- fluorinated monoclinic HfO₂(001) with 7.6 bridging F per nm², recoil ejection of Hf from the surface, kick along the outward normal to the Hf atom, which has 4 Hf-O and 2 Hf-F bonds to the surface and lies 1.13 Å below the highest atom, 1.06 nm² cell at 0 K, one trajectory after a recoil of 17.35 eV, the departing fragment being the kicked atoms with any ligands that hung on them, less any that have broken away: r2SCAN molecular dynamics (remark: may be off, as the trajectory didn't conserve energy well) force pulling the departing fragment back (at 13.72 fs) 6.40 eV/Å, force pulling the departing fragment back (at 25.44 fs) 5.28 eV/Å, force pulling the departing fragment back (at 41.09 fs) 4.48 eV/Å, force pulling the departing fragment back (at 58.63 fs) 4.98 eV/Å, force pulling the departing fragment back (at 76.63 fs) 6.52 eV/Å, force pulling the departing fragment back (at 103.55 fs) 5.04 eV/Å